Hf2ZrTiO8 [C222], +1.6% uniaxial strain along [001]
functional: HSE06
theoretical E_gap: 4.51 eV

PdPtNi2 [P2/m]
functional: SevenNet-0 (machine-learned potential)
atomic volume: 13.5 A^3/atom

Cs2SnI6 [Fm-3m], -1% uniaxial strain along [001]
functional: LDA
remark: without LO-TO splitting
highest phonon wavenumber at q = 0 (without LO–TO splitting): 164 cm⁻¹

ordered In0.5Sc0.5N [Cm]
functional: PBE
electron effective mass m*: 0.32 m0

CoTiNi2Ge4 [Pm], biaxially strained by +3% in the (100) plane
functional: PBEsol
lattice constant a: 5.240 angstrom
b-axis lattice constant: 3.690 angstrom
unit-cell edge length c: 5.907 angstrom
ρ: 7.481 g cm⁻³
average nearest-neighbor distance: 2.386 angstrom
minimum first-shell distance around Co: 2.349 angstrom

Sn5C4Ge [P3m1]
functional: rev-vdW-DF2
atomic volume: 18.4 A^3/atom

ScPb2PS6 [Fm-3m]
functional: PBEsol
ΔEf: -0.47 eV/atom

In2ScTiO6 [I4/m]
functional: MACE-MPA-0 (machine-learned potential)
atomic volume: 12.5 A^3/atom

HfZr2S6 [P-3m1]
functional: optB88-vdW
electron effective mass m*: 0.65 m0

RhCo3Ni4Al8 [P4/mmm], +2.4% uniaxial strain along [001]
functional: PBEsol
DOS within ~0.4 eV of EF: 0.491 states/eV per atom

NbMoIr3Co3 [Pm]
functional: PBE
ΔEf: -0.30 eV/atom

SnHfS3 [Pnma], -1% [010] uniaxial strain
functional: HSEsol
theoretical E_gap: 1.41 eV

AuCuSn2 [P-3m1]
functional: PET-OMAD-S (machine-learned potential)
ΔEf: -0.15 eV/atom

eta-AuSn4 [Ccce], biaxially strained by -1.5% in the (001) plane
functional: PBE
DOS within ~0.2 eV of EF: 0.436 states/eV per atom
average in-plane stress (tensile positive): -1.126 GPa

TbNiAs2 [P4/nmm]
functional: PBE
lattice constant a: 3.966 angstrom
unit-cell edge length c: 9.431 angstrom

ordered Ga0.5In0.5As0.25Sb0.75 [Pm], biaxially strained by -2% in the (100) plane
functional: PET-OMat-S+D3(BJ) (machine-learned potential)
atomic volume: 29.4 A^3/atom